| formula | system | theory | remark | lower limit of log10 of the uptake rate on TiN(100) over that on SiO2 (250 °C) | lower limit of log10 of the uptake rate on TiN(100) over that on SiO2 (400 °C) | lower limit of log10 of the uptake rate on TiN(100) over that on SiO2 (550 °C) | upper limit of log10 of the uptake rate on TiN(100) over that on SiO2 (250 °C) | upper limit of log10 of the uptake rate on TiN(100) over that on SiO2 (400 °C) | upper limit of log10 of the uptake rate on TiN(100) over that on SiO2 (550 °C) |
|---|---|---|---|---|---|---|---|---|---|
| bare TiN(100) versus amorphous SiO2 with 4.1 OH per nm² | initial uptake of MoO2Br2 after the inhibitor acetylacetone (enol) (100 Pa; a full layer wherever it stays), precursor at 10 Pa | transition-state theory on rev-vdW-DF2//r²SCAN+rVV10 (no better than guessing on published processes) | this method missed its lab check on sticking probabilities; first steps on ideal surfaces, not a film's selectivity; one patch of a glass that a learned potential made; the limits are for a further step that takes 1 s or no time; the slab has a lower form; this approach missed its lab check on selectivity; uptake on TiN(100) is rough | -12.5 | -12.6 | -12.6 | -2.8 | -2.4 | -2.1 |